DFT results

TlTaS3 (Pnma), vanadium-on-Ta substitution, in the growth environment that most promotes this defect; r²SCAN with HSE06 band edges (remark: further charges may be stable); defect formation energy at the valence band maximum (q = +2) -0.21 eV; defect formation energy at the valence band maximum (q = +1) 0.20 eV; defect formation energy at the valence band maximum (q = 0) 0.60 eV; defect formation energy at the valence band maximum (q = -1) 1.12 eV; defect formation energy at the valence band maximum (q = -2) 2.70 eV
CuMgInTe3 (Cm), Cu vacancy, in the growth that favours it most; r²SCAN+rVV10 with HSE06 band edges (remark: further charges may be stable); defect formation energy at the valence band maximum (q = -1) 0.78 eV
Zn3TeSe2 (Cc), N on Te's site, in the growth that favours it most; r²SCAN+rVV10 with HSE06 band edges; defect formation energy at the valence band maximum (q = 0) 2.75 eV; defect formation energy at the valence band maximum (q = -1) 2.80 eV
Hg2BeTe3 (Cmc21), Vac(Be), in the growth environment that most promotes this defect; r²SCAN+rVV10 with HSE06 band edges (remark: further charges may be stable); defect formation energy at the valence band maximum (q = +2) 1.24 eV; defect formation energy at the valence band maximum (q = 0) 0.96 eV; defect formation energy at the valence band maximum (q = -1) 1.26 eV; defect formation energy at the valence band maximum (q = -2) 1.44 eV